Computed values

Formula; Symmetry; System; Theory; Remark; Highest Γ-point phonon frequency [cm-1]
Ag2Ni; P-3m1; -; PET-OMat-S (machine-learned potential); without LO-TO splitting; 214
Pt2Cu7; P-31m, #162; -; EAM (force field); without LO-TO splitting; 254
TaW2Mo8; C2/m, #12; -; PBEsol; without LO-TO splitting; 260
Co8NiAg; P3m1; -; SevenNet-0 (machine-learned potential); without LO-TO splitting; 290
half-Heusler TiNiGe; -; -; LDA; without LO-TO splitting; 294
Ba2VInAl2S8; P-42m, #111; -; PBEsol; without LO-TO splitting; 461
LiVIrAl; F-43m, #216; -; PET-OMat-S+D3(BJ) (machine-learned potential); without LO-TO splitting; 488
NbNiPt; Pma2, #28; -; MACE-MPA-0 (machine-learned potential); without LO-TO splitting; 324
CaLaGaGe; Amm2; -; PBEsol; without LO-TO splitting; 201
Co4Ga3Al; R-3m; -; MACE-MPA-0 (machine-learned potential); without LO-TO splitting; 308
C8H20AsLiO4; C2/c, #15; at 12 GPa; rVV10; without LO-TO splitting; 3147
C20H14F4O4; P-1; at 0.5 GPa; HSE06+D3(BJ); without LO-TO splitting; 3270
C28H30O2S2; P-1, #2; -; rVV10; without LO-TO splitting; 3110
SbFeO3; Pnma, #62; -; PET-OMat-S (machine-learned potential); "not the ground state; without LO-TO splitting"; 534
Mn3Ga; Pmm2, #25; -; HSE06; without LO-TO splitting; 237
ScPtCoCu; Pmmm, #47; -; PET-OMat-S (machine-learned potential); without LO-TO splitting; 270